DFT results

Ca₂IrGe₂ in C2/m by r2SCAN => mean Bader basin volume (Ca) 14.2 Å³, mean Bader basin volume (Ir) 26.6 Å³, mean Bader basin volume (Ge) 26.0 Å³
C7H5ClN4 in P-1 by r2SCAN+rVV10 => mean Bader basin volume (C) 9.8 Å³, mean Bader basin volume (H) 6.0 Å³, mean Bader basin volume (N) 12.8 Å³, mean Bader basin volume (Cl) 31.0 Å³
IrWSe4 in Cm by r2SCAN+rVV10 => mean Bader basin volume (Ir) 16.3 Å³, mean Bader basin volume (W) 13.8 Å³, mean Bader basin volume (Se) 24.9 Å³
Sr₂NiRh₃Ga₄ in P-4m2 by r2SCAN => mean Bader basin volume (Sr) 17.6 Å³, mean Bader basin volume (Ni) 16.5 Å³, mean Bader basin volume (Rh) 23.1 Å³, mean Bader basin volume (Ga) 16.3 Å³
ScMgIr in I4mm by r2SCAN => mean Bader basin volume (Sc) 12.0 Å³, mean Bader basin volume (Mg) 8.3 Å³, mean Bader basin volume (Ir) 35.0 Å³
C₂₀H₂₄As₂Cl₂O₄S₄ in P-1 by r2SCAN+rVV10 => mean Bader basin volume (C) 9.0 Å³, mean Bader basin volume (H) 6.4 Å³, mean Bader basin volume (As) 21.9 Å³, mean Bader basin volume (O) 13.8 Å³, mean Bader basin volume (S) 28.3 Å³, mean Bader basin volume (Cl) 33.7 Å³
RbPbPS₄ in P2₁2₁2₁ by r2SCAN+rVV10 => mean Bader basin volume (Rb) 28.7 Å³, mean Bader basin volume (Pb) 23.6 Å³, mean Bader basin volume (P) 9.8 Å³, mean Bader basin volume (S) 30.8 Å³
CaSb10O10S6 in C2/c by r2SCAN => mean Bader basin volume (Ca) 11.8 Å³, mean Bader basin volume (Sb) 22.8 Å³, mean Bader basin volume (O) 14.2 Å³, mean Bader basin volume (S) 29.0 Å³
Ba8Sb3PI4 in R-3m by r2SCAN+rVV10 => mean Bader basin volume (Ba) 31.2 Å³, mean Bader basin volume (Sb) 58.6 Å³, mean Bader basin volume (P) 47.8 Å³, mean Bader basin volume (I) 57.5 Å³
CaNbO3 in Pnma by r2SCAN => mean Bader basin volume (Ca) 11.8 Å³, mean Bader basin volume (Nb) 10.0 Å³, mean Bader basin volume (O) 13.1 Å³
ScMgCo₄ in F-43m by r2SCAN => mean Bader basin volume (Sc) 10.8 Å³, mean Bader basin volume (Mg) 5.6 Å³, mean Bader basin volume (Co) 16.1 Å³
SrZn4 in I4/mmm by r2SCAN => mean Bader basin volume (Sr) 19.3 Å³, mean Bader basin volume (Zn) 20.2 Å³
C₁₄H₁₁N₂O₁₁Tb in P-1 by r2SCAN+rVV10 => mean Bader basin volume (N) 12.4 Å³, mean Bader basin volume (H) 3.2 Å³, mean Bader basin volume (Tb) 13.2 Å³, mean Bader basin volume (C) 8.4 Å³, mean Bader basin volume (O) 16.0 Å³
Sr₃Ni₂Ga₉ in Immm by r2SCAN => mean Bader basin volume (Sr) 18.8 Å³, mean Bader basin volume (Ni) 16.7 Å³, mean Bader basin volume (Ga) 21.0 Å³
Sc10Sn3Bi3 in P-62m by r2SCAN => mean Bader basin volume (Sc) 14.8 Å³, mean Bader basin volume (Sn) 39.0 Å³, mean Bader basin volume (Bi) 38.9 Å³
Sc8As3Se4S in R-3m by r2SCAN => mean Bader basin volume (Sc) 11.2 Å³, mean Bader basin volume (As) 29.4 Å³, mean Bader basin volume (Se) 29.6 Å³, mean Bader basin volume (S) 26.0 Å³
FeOF in P21/c by r2SCAN+U => mean Bader basin volume (Fe) 7.8 Å³, mean Bader basin volume (O) 12.7 Å³, mean Bader basin volume (F) 12.4 Å³
Sr3PtGa3 in C2/m by r2SCAN => mean Bader basin volume (Sr) 21.7 Å³, mean Bader basin volume (Pt) 31.4 Å³, mean Bader basin volume (Ga) 31.7 Å³
Mg₄ScNb₃N₈ in R-3m by r2SCAN => mean Bader basin volume (Mg) 4.7 Å³, mean Bader basin volume (Sc) 8.2 Å³, mean Bader basin volume (Nb) 10.1 Å³, mean Bader basin volume (N) 13.9 Å³
Bi₁₁Sb in Cm by r2SCAN+rVV10 => mean Bader basin volume (Bi) 35.2 Å³, mean Bader basin volume (Sb) 34.5 Å³
C9H8BrNO2 in P-1 by r2SCAN+rVV10 => mean Bader basin volume (C) 10.2 Å³, mean Bader basin volume (H) 5.7 Å³, mean Bader basin volume (O) 16.0 Å³, mean Bader basin volume (N) 7.2 Å³, mean Bader basin volume (Br) 33.9 Å³
Ca₂Ni₂Si in Fdd2 by r2SCAN => mean Bader basin volume (Ca) 14.2 Å³, mean Bader basin volume (Ni) 20.8 Å³, mean Bader basin volume (Si) 23.0 Å³
oxyapatite (Ca₁₀O(PO₄)₆) by r2SCAN => mean Bader basin volume (Ca) 12.2 Å³, mean Bader basin volume (P) 2.8 Å³, mean Bader basin volume (O) 15.5 Å³
Y₂MgPdO₆ in P2₁/c by r2SCAN => mean Bader basin volume (Y) 12.1 Å³, mean Bader basin volume (Mg) 4.4 Å³, mean Bader basin volume (Pd) 10.5 Å³, mean Bader basin volume (O) 12.4 Å³